Simulation summary

LiPaPd6 in P4/mmm / the bands' velocities (r2SCAN, with PBEsol's spin-orbit correction) / Drude plasma frequency from r2SCAN, SOC-corrected where applicable 3.55 eV
HfNbCu in P4/nmm / the bands' velocities (r2SCAN, with PBEsol's spin-orbit correction) / Drude plasma frequency from r2SCAN, SOC-corrected where applicable 5.16 eV
Zr4AsTe5 in C2/m, spin-orbit: if heavy / the bands' velocities (r2SCAN, with PBEsol's spin-orbit correction) / Drude plasma frequency from r2SCAN, SOC-corrected where applicable 1.93 eV
rock-salt scandium monobismuthide in Fm-3m / the bands' velocities (r2SCAN, with PBEsol's spin-orbit correction) / Drude plasma frequency from r2SCAN, SOC-corrected where applicable 2.41 eV
Zr5GeSb3 in P63/mcm / the bands' velocities (r2SCAN, with PBEsol's spin-orbit correction) / Drude plasma frequency from r2SCAN, SOC-corrected where applicable 2.67 eV
Sc2SbS in R-3m / the bands' velocities (r2SCAN, with PBEsol's spin-orbit correction) / Drude plasma frequency from r2SCAN, SOC-corrected where applicable 3.85 eV
Y3HgSe2 in Immm / the bands' velocities (r2SCAN, with PBEsol's spin-orbit correction) / Drude plasma frequency from r2SCAN, SOC-corrected where applicable 2.84 eV
Pt2PdSi in Cmcm / the bands' velocities (r2SCAN, with PBEsol's spin-orbit correction) / Drude plasma frequency from r2SCAN, SOC-corrected where applicable 4.76 eV
BaPb6Sn2 in P4/mmm / the bands' velocities (r2SCAN, with PBEsol's spin-orbit correction) / Drude plasma frequency from r2SCAN, SOC-corrected where applicable 3.73 eV
Sc3IrAl3Ge2 in P-62m, spin-orbit: if heavy / the bands' velocities (r2SCAN, with PBEsol's spin-orbit correction) / Drude plasma frequency from r2SCAN, SOC-corrected where applicable 2.76 eV
Hf3GeC in Cmcm / the bands' velocities (r2SCAN, with PBEsol's spin-orbit correction) / Drude plasma frequency from r2SCAN, SOC-corrected where applicable 4.02 eV
Sc4Bi3Se in P-6m2, spin-orbit: if heavy / the bands' velocities (r2SCAN, with PBEsol's spin-orbit correction) / Drude plasma frequency from r2SCAN, SOC-corrected where applicable 2.34 eV
Ta2Ge in Pnma / the bands' velocities (r2SCAN, with PBEsol's spin-orbit correction) / Drude plasma frequency from r2SCAN, SOC-corrected where applicable 2.53 eV
Sc4BiS2 in Cmcm / the bands' velocities (r2SCAN, with PBEsol's spin-orbit correction) / Drude plasma frequency from r2SCAN, SOC-corrected where applicable 2.07 eV
PbSc4Te3 in I4/mmm / the bands' velocities (r2SCAN, with PBEsol's spin-orbit correction) / Drude plasma frequency from r2SCAN, SOC-corrected where applicable 3.77 eV
HfNb2C3 in P-3m1 / the bands' velocities (r2SCAN, with PBEsol's spin-orbit correction) / Drude plasma frequency from r2SCAN, SOC-corrected where applicable 5.29 eV
LaPt5 in P6/mmm / the bands' velocities (r2SCAN, with PBEsol's spin-orbit correction) / Drude plasma frequency from r2SCAN, SOC-corrected where applicable 4.12 eV
Y3Sb2Te in I4/mmm / the bands' velocities (r2SCAN, with PBEsol's spin-orbit correction) / Drude plasma frequency from r2SCAN, SOC-corrected where applicable 3.85 eV
Ti3Ta2C4 in P-3m1, spin-orbit: if heavy / the bands' velocities (r2SCAN, with PBEsol's spin-orbit correction) / Drude plasma frequency from r2SCAN, SOC-corrected where applicable 3.60 eV
AlHf3N2 in P63/mmc, spin-orbit: if heavy / the bands' velocities (r2SCAN, with PBEsol's spin-orbit correction) / Drude plasma frequency from r2SCAN, SOC-corrected where applicable 2.76 eV
Ta2AlC MAX phase / the bands' velocities (r2SCAN, with PBEsol's spin-orbit correction) / Drude plasma frequency from r2SCAN, SOC-corrected where applicable 4.85 eV
BaTa7O9 in P4/mmm / the bands' velocities (r2SCAN, with PBEsol's spin-orbit correction) / Drude plasma frequency from r2SCAN, SOC-corrected where applicable 2.79 eV
TiNbRe2 in Fm-3m / the bands' velocities (r2SCAN, with PBEsol's spin-orbit correction) / Drude plasma frequency from r2SCAN, SOC-corrected where applicable 6.18 eV
Y2PPo in I41/amd, spin-orbit: if heavy / the bands' velocities (r2SCAN, with PBEsol's spin-orbit correction) / Drude plasma frequency from r2SCAN, SOC-corrected where applicable 3.78 eV